DFT results

SnZnS2 (No. 160); optB86b-vdW+U; hole conductivity effective mass (directional harmonic mean): 0.621 m_0
PtV3Si4 (No. 6); PBE; net magnetic moment μ: 0.12 Bohr magnetons per atom
K4ZnCSe (R3m), -1% biaxial strain in the (0001) plane; r2SCAN; theoretical band gap E_g: 0.18 eV
WNbS3Se (No. 156), +1.5% biaxial strain in the (0001) plane; LDA; theoretical band gap E_g: 0.00 eV
BiSbTe2 (No. 156), -3.6% biaxial strain in the (0001) plane; PBE+D3; atomic volume: 32.7 Å^3/atom
Al5InSb6 (No. 25); PBE (remark: doubtful); m_e*: 0.16 m_0
YGdN2 (No. 187), at 5 GPa; HSEsol; highest spin moment of any atom: 6.862 μ_B
VGa3 (Pm-3n); PBEsol (remark: not the ground state; doubtful); net magnetic moment μ: 0.55 Bohr magnetons per atom
ZrTiCN (No. 123), +3% uniaxial strain along [100]; LDA; electronic density of states near the Fermi level (within about 0.2 eV): 0.327 states/eV per atom; mean Fermi speed: 6.135 10⁵ m/s; E(ε) − E(0): 12.03 meV per atom; σ_uniaxial (tensile > 0): 11.91 GPa
Li3SbO4 (No. 139); r2SCAN; m_e*: 0.62 m_0
VBiO3 (No. 160); PBEsol; volumetric mass density: 8.353 g/cm3; mean distance to the closest neighbouring atom: 1.999 Å; a: 5.550 Å; unit cell dimension c: 6.885 Å; ⟨d⟩ from the V site to its 6 NNs: 1.980 Å
Fe3PdIr3 (No. 146); PBEsol; atomic volume: 13.1 Å^3/atom
L12 LaSn3 (Pm-3m), +1.5% uniaxial strain along [001]; PET-MAD-S 1.6 (machine-learned potential); lowest zone-centre optic mode frequency (negative when imaginary): 38.11 cm⁻¹
VS2, sheet, on the lattice of NbS2; LDA; highest spin moment of any atom: 0.796 μ_B
zinc-blende GaSb (F-43m); RPBE+D3; bulk modulus B_0: 48 GPa [observed: bulk modulus 56.1 GPa (4-coordinated)]
SnZnO3 (No. 12); PET-OMat-S (machine-learned potential); atomic volume: 12.8 Å^3/atom